Relaxed structures from a DFT study of Mo substituting for Ni at the Σ3 (111)[1-10] symmetric tilt grain boundary in CsCl-type NiAl

They can include metastable forms and reference structures, such as a clean host or a free molecule. Learned potentials proposed many of the starting structures, and made any amorphous part.

A bicrystal and its third vector (Al64MoNi63), relaxed in r2SCAN:
128
Lattice="8.0999 0 -0.0003 4.05 7.0148 -0.0003 -0.001 -0.0006 27.1905" pbc="T T T"
Al 1.016 0.588 0.002
Al 5.066 0.59 0
Al 3.044 4.093 0
Al 7.089 4.093 0
Ni 5.067 2.926 1.195
Ni 9.117 2.924 1.181
Ni 7.09 6.434 1.181
Ni 11.143 6.433 1.181
Al 9.117 5.264 1.732
Al 3.042 1.757 1.757
Al 7.091 1.757 1.757
Al 5.066 5.264 1.757
Ni 1.017 0.587 2.578
Ni 5.067 0.58 2.587
Ni 3.035 4.098 2.587
Ni 7.098 4.098 2.587
Al 5.067 2.926 3.532
Al 9.116 2.918 3.522
Al 7.085 6.437 3.521
Al 11.148 6.437 3.521
Ni 3.038 1.754 4.29
Ni 7.095 1.754 4.29
Ni 5.067 5.268 4.29
Ni 9.117 5.264 4.252
Al 1.016 0.587 5.13
Al 5.066 0.59 5.109
Al 3.044 4.093 5.109
Al 7.089 4.093 5.109
Ni 5.066 2.926 5.991
Ni 9.116 2.928 5.967
Ni 7.093 6.432 5.967
Ni 11.139 6.432 5.967
Al 3.035 1.752 6.778
Al 7.098 1.752 6.778
Al 5.066 5.271 6.778
Al 9.116 5.264 6.76
Ni 5.066 0.568 7.568
Ni 3.024 4.104 7.568
Ni 7.108 4.104 7.568
Ni 1.016 0.587 7.668
Al 5.066 2.925 8.411
Al 9.116 2.927 8.451
Al 7.092 6.432 8.451
Al 11.14 6.432 8.451
Ni 3.025 1.747 9.27
Ni 7.106 1.747 9.27
Ni 5.066 5.281 9.27
Ni 9.116 5.264 9.26
Al 5.066 0.538 10.042
Al 2.998 4.119 10.041
Al 7.133 4.119 10.042
Al 1.016 0.587 10.09
Mo 5.066 2.925 10.996
Ni 9.116 2.918 11.007
Ni 7.084 6.436 11.007
Ni 11.147 6.436 11.007
Al 9.116 5.264 11.827
Al 2.995 1.73 11.885
Al 7.137 1.73 11.885
Al 5.066 5.316 11.885
Ni 1.016 0.587 12.447
Ni 5.066 0.55 12.434
Ni 3.009 4.113 12.434
Ni 7.123 4.113 12.434
Al 5.066 2.925 13.647
Al 9.116 2.956 13.626
Al 7.118 6.417 13.626
Al 11.114 6.417 13.626
Ni 1.015 0.586 14.802
Ni 5.065 0.584 14.808
Ni 3.038 4.095 14.807
Ni 7.093 4.095 14.808
Al 3.033 1.752 15.394
Al 7.098 1.752 15.394
Al 5.065 5.271 15.394
Al 9.115 5.263 15.395
Ni 5.065 2.925 16.192
Ni 9.115 2.93 16.219
Ni 7.094 6.43 16.22
Ni 11.136 6.43 16.22
Al 1.015 0.586 17.152
Al 5.065 0.591 17.153
Al 3.044 4.092 17.153
Al 7.086 4.092 17.153
Ni 3.041 1.756 17.922
Ni 7.089 1.756 17.922
Ni 5.065 5.262 17.922
Ni 9.115 5.263 17.919
Al 5.065 2.925 18.743
Al 9.115 2.923 18.744
Al 7.088 6.433 18.744
Al 11.141 6.433 18.744
Ni 1.015 0.586 19.61
Ni 5.065 0.584 19.605
Ni 3.038 4.095 19.605
Ni 7.092 4.095 19.605
Al 3.042 1.756 20.412
Al 7.088 1.757 20.412
Al 5.065 5.261 20.412
Al 9.115 5.263 20.414
Ni 5.065 2.925 21.221
Ni 9.115 2.925 21.215
Ni 7.09 6.432 21.215
Ni 11.14 6.432 21.215
Al 1.015 0.586 22.079
Al 5.065 0.586 22.08
Al 3.04 4.094 22.08
Al 7.09 4.094 22.08
Ni 3.04 1.755 22.904
Ni 7.091 1.755 22.904
Ni 5.065 5.264 22.904
Ni 9.115 5.263 22.905
Al 5.065 2.925 23.671
Al 9.115 2.926 23.667
Al 7.091 6.431 23.667
Al 11.139 6.432 23.667
Ni 1.015 0.586 24.611
Ni 5.065 0.587 24.613
Ni 3.04 4.093 24.613
Ni 7.089 4.093 24.613
Al 3.04 1.756 25.434
Al 7.089 1.756 25.434
Al 5.064 5.262 25.434
Al 9.115 5.263 25.434
Ni 5.065 2.924 26.015
Ni 9.115 2.925 26.008
Ni 7.09 6.431 26.008
Ni 11.139 6.431 26.008

A bicrystal and its third vector (Al32MoNi31), relaxed in r2SCAN:
64
Lattice="4.05 0 -0.0001 0 7.0147 -0.0083 -0.0007 -0.0322 27.255" pbc="T T T"
Ni 1.014 2.932 1.179
Ni 3.039 6.442 1.168
Al 1.014 5.272 1.73
Al 3.039 1.764 1.751
Ni 1.015 0.591 2.575
Ni 3.039 4.108 2.577
Al 1.014 2.929 3.519
Al 3.04 6.448 3.509
Ni 3.039 1.76 4.289
Ni 1.015 5.278 4.25
Al 1.014 0.599 5.118
Al 3.04 4.102 5.087
Ni 1.015 2.937 5.975
Ni 3.039 6.441 5.95
Al 3.04 1.76 6.776
Al 1.014 5.282 6.752
Ni 3.039 4.126 7.521
Ni 1.015 0.578 7.64
Al 1.014 2.937 8.418
Al 3.039 6.446 8.44
Ni 3.039 1.748 9.276
Ni 1.014 5.292 9.259
Al 3.039 4.161 9.985
Al 1.014 0.54 10.094
Mo 1.014 2.918 11.041
Ni 3.039 6.411 11.016
Al 1.014 5.292 11.896
Al 3.039 1.625 12.021
Ni 3.039 4.053 12.439
Ni 1.014 0.503 12.502
Al 1.014 2.889 13.711
Al 3.039 6.337 13.683
Ni 3.039 4.032 14.837
Ni 1.014 0.514 14.861
Al 3.039 1.681 15.455
Al 1.014 5.205 15.458
Ni 1.014 2.867 16.252
Ni 3.039 6.36 16.285
Al 1.014 0.529 17.206
Al 3.039 4.024 17.197
Ni 3.039 1.696 17.98
Ni 1.014 5.201 17.972
Al 1.014 2.862 18.796
Al 3.039 6.372 18.799
Ni 1.014 0.523 19.661
Ni 3.039 4.034 19.653
Al 3.039 1.697 20.466
Al 1.014 5.199 20.466
Ni 1.014 2.863 21.272
Ni 3.039 6.37 21.267
Al 1.014 0.525 22.132
Al 3.039 4.033 22.131
Ni 3.039 1.695 22.959
Ni 1.014 5.203 22.957
Al 1.014 2.867 23.722
Al 3.039 6.371 23.72
Ni 1.013 0.529 24.663
Ni 3.038 4.035 24.665
Al 3.038 1.697 25.488
Al 1.013 5.204 25.487
Ni 1.013 2.865 26.065
Ni 3.038 6.372 26.06
Al 1.014 0.564 27.246
Al 3.039 4.066 27.243

A bicrystal and its third vector (Al16MoNi15), relaxed in r2SCAN:
32
Lattice="4.05 0 0.0001 2.025 3.5074 0 0.0006 -0.0005 27.4202" pbc="T T T"
Ni 5.064 2.927 1.153
Al 3.039 1.758 1.726
Ni 1.014 0.588 2.557
Al 5.064 2.927 3.498
Ni 3.039 1.757 4.256
Al 1.014 0.588 5.082
Ni 5.064 2.926 5.952
Al 3.039 1.757 6.755
Ni 1.014 0.588 7.542
Al 5.064 2.926 8.434
Ni 3.039 1.757 9.257
Al 1.015 0.588 9.984
Mo 5.065 2.926 11.148
Al 3.04 1.757 12.37
Ni 1.015 0.588 12.546
Al 5.065 2.926 13.893
Ni 1.015 0.588 14.951
Al 3.04 1.757 15.616
Ni 5.065 2.926 16.418
Al 1.016 0.588 17.327
Ni 3.041 1.757 18.117
Al 5.066 2.926 18.936
Ni 1.016 0.588 19.791
Al 3.041 1.757 20.607
Ni 5.066 2.926 21.41
Al 1.016 0.588 22.271
Ni 3.041 1.757 23.098
Al 5.066 2.926 23.863
Ni 1.016 0.588 24.805
Al 3.041 1.757 25.631
Ni 5.066 2.926 26.205
Al 1.015 0.588 27.388
